With OFR2, we obtain for monoclinic C8H10 in P21/c (external pressure of 2 GPa) a mean electron mass of 1.92 electron masses.
With r2SCAN, we obtain for monoclinic SrCd2Br6 in C2/m a mean electron mass of 0.37 electron masses.
Calculations on rhombohedral Pb2CdSnS4 in R-3m with HISS (remark: doubtful) yield a mean electron mass of 0.20 electron masses.
With PBEsol, we obtain for vacancy-ordered double perovskite Rb2SnCl6 a mean electron mass of 0.47 electron masses.
With r2SCAN+D3(BJ), we obtain for C3H5NO2 in P-1 (remark: doubtful) a mean electron mass of 2.42 electron masses.
Calculations on Ba2Mg4Si3GeO14 in Pm with PBEsol yield a mean electron mass of 0.44 electron masses.
With r2SCAN, we obtain for SrCu2O2 in I41/amd (+1% biaxial strain in the (100) plane) a mean electron mass of 1.29 electron masses.
With optB86b-vdW, we obtain for triclinic C17H22O5S in P1 (external pressure of 6 GPa) (remark: doubtful) a mean electron mass of 8.89 electron masses.
With r2SCAN, we obtain for palmierite-type Ba3Nb2O8 in R-3m a mean electron mass of 0.45 electron masses.
Calculations on tetragonal BaCrO4 in I41/a (ε_[100] = -1.5%, uniaxial) with r2SCAN yield a mean electron mass of 3.13 electron masses.
With HSE06, we obtain for fergusonite YNbO4 in C2/c (+1.12% shear strain between [100] and [010]) a mean electron mass of 1.28 electron masses.
Calculations on alpha-N in Pa-3 (+1.5% shear strain between [001] and [110]) with vdW-DF yield a mean electron mass of 1.90 electron masses.
With r2SCAN, we obtain for monoclinic Ti2Ag2ZnF14 in C2/m (remark: doubtful: the gap is so narrow that the bands may be inverted) a mean electron mass of 1.55 electron masses.
With PBEsol, we obtain for Ba2HfZrF12 in C222 (remark: doubtful) a mean electron mass of 8.25 electron masses.
With r2SCAN, we obtain for ZrMo2O8 in C2/m (+1.6% uniaxial strain along [001], other dimensions held) a mean electron mass of 1.01 electron masses.
With PBEsol, we obtain for Sc2Se2Te in Immm (+0.5% biaxial strain in the (001) plane) (remark: doubtful) a mean electron mass of 0.42 electron masses.
Calculations on Pb3HgS4 in P1 with MS-PBEl yield a mean electron mass of 0.29 electron masses.
Calculations on dolomite CaMgC2O6 in R-3 with optB88-vdW yield a mean electron mass of 2.06 electron masses.
With r2SCAN, we obtain for monoclinic Sr2InBiO2Te3 in Cm a mean electron mass of 0.43 electron masses.
With PBEsol, we obtain for orthorhombic TiGeO4 in Cmmm a mean electron mass of 0.55 electron masses.
Calculations on triclinic C20H17ClN2O4 in P1 with r2SCAN+D3(BJ) (remark: doubtful) yield a mean electron mass of 5.69 electron masses.
Calculations on rhombohedral Li3AgAl4O8 in R-3m with PBEsol yield a mean electron mass of 0.67 electron masses.
Calculations on hexagonal TaFeSb in P63mc with r2SCAN yield a mean electron mass of 1.26 electron masses.
With HSE06, we obtain for monoclinic Mg2CdZnTe4 in Cm (-1.5% uniaxial deformation along [001], cell otherwise fixed) a mean electron mass of 0.16 electron masses.
Calculations on SrGaTaO5 in C2/c (-1.5% uniaxial strain along [010]) with r2SCAN yield a mean electron mass of 0.76 electron masses.
Calculations on C10H14O4Pt in P-1 (at 3 GPa) with MVS yield a mean electron mass of 1.72 electron masses.
Calculations on triclinic C5H4N2O3S2 in P-1 (under biaxial strain of -3.6% in the (001) plane, other dimensions fixed) with r2SCAN+D3(BJ) yield a mean electron mass of 2.09 electron masses.
With rVV10, we obtain for C10H8Br2F2N2Pd in P-1 (remark: doubtful) a mean electron mass of 2.19 electron masses.
With LDA, we obtain for tetragonal Na4TeO5 in I4 a mean electron mass of 0.44 electron masses.
With HSE06, we obtain for tetragonal Cs2TaOBr5 in I4mm a mean electron mass of 1.40 electron masses.
Calculations on monoclinic C18H10Cl2O2S2 in P21/c with r2SCAN+D3(BJ) yield a mean electron mass of 1.56 electron masses.
Calculations on rhombohedral SrTl2MoWO8 in R3m with BLYP yield a mean electron mass of 2.20 electron masses.